| crystal | space group | theory | shear modulus [GPa] | Young's modulus (Y) [GPa] |
|---|---|---|---|---|
| Nb3IrB4 | Pmmm | DFT-LDA | 156 | 400 |